Computed values

According to r2SCAN + spin-orbit coupling, C16H20ClNO2 (No. 2) has a valence-band spin-splitting energy of 0.00 meV, a VB spin-splitting coefficient α of 0.00 eV Å, a magnitude of the conduction-band spin splitting of 0.00 meV and a spin-splitting coefficient αCB of 0.00 eV Å.

At the r2SCAN + spin-orbit coupling level, C6H16Cl2N4O10 (No. 14) shows a valence-band spin-splitting energy of 0.00 meV, a VB spin-splitting coefficient α of 0.00 eV Å, a magnitude of the conduction-band spin splitting of 0.00 meV and a spin-splitting coefficient αCB of 0.00 eV Å.

At the r2SCAN + spin-orbit coupling level, Cs2S2 (No. 71) shows a valence-band spin-splitting energy of 0.00 meV, a VB spin-splitting coefficient α of 0.00 eV Å, a magnitude of the conduction-band spin splitting of 0.00 meV and a spin-splitting coefficient αCB of 0.00 eV Å.

At the r2SCAN + spin-orbit coupling level, SrCd2Cl6 (No. 162) shows a valence-band spin-splitting energy of 0.00 meV, a VB spin-splitting coefficient α of 0.00 eV Å, a magnitude of the conduction-band spin splitting of 0.00 meV and a spin-splitting coefficient αCB of 0.00 eV Å.